Computed values

According to r²SCAN, PtNbTiHf in P4mm has a size of the Ti NMR quadrupolar coupling C$_{Q}$ of 8.30 MHz, a highest zero-field quadrupole resonance frequency of the Ti nuclei of 1.78 MHz, an electric field gradient V$_{zz}$ at Nb of 8.00 ×10²¹ V/m², an EFG asymmetry parameter η at the Nb site of 0.00, a size of the Nb NMR quadrupolar coupling C$_{Q}$ of 61.9 MHz and a highest zero-field quadrupole resonance frequency of the Nb nuclei of 10.3 MHz. At the r2SCAN+rVV10 level, SnKRbSe$_{3}$ in P$\bar{1}$ shows a size of the K NMR quadrupolar coupling C$_{Q}$ of 0.946 MHz, a highest zero-field quadrupole resonance frequency of the K nuclei of 0.490 MHz, an electric field gradient V$_{zz}$ at Sn of 12.0 ×10²¹ V/m² and an EFG asymmetry parameter η at the Sn site of 0.98. At the r²SCAN level, BiPd$_{3}$Ca$_{2}$ in R$\bar{3}$m shows a size of the Pd NMR quadrupolar coupling C$_{Q}$ of 125 MHz, a highest zero-field quadrupole resonance frequency of the Pd nuclei of 37.4 MHz, an electric field gradient V$_{zz}$ at Bi of 20.5 ×10²¹ V/m², an EFG asymmetry parameter η at the Bi site of 0.00, a size of the Bi NMR quadrupolar coupling C$_{Q}$ of 209 MHz and a highest zero-field quadrupole resonance frequency of the Bi nuclei of 34.8 MHz. At the r²SCAN level, TiZr$_{4}$ScSi$_{4}$ in P4/m shows a size of the Zr NMR quadrupolar coupling C$_{Q}$ of 10.6 MHz, a highest zero-field quadrupole resonance frequency of the Zr nuclei of 3.14 MHz, an electric field gradient V$_{zz}$ at Ti of 0.68 ×10²¹ V/m², an EFG asymmetry parameter η at the Ti site of 0.49, a size of the Ti NMR quadrupolar coupling C$_{Q}$ of 4.07 MHz and a highest zero-field quadrupole resonance frequency of the Ti nuclei of 0.851 MHz.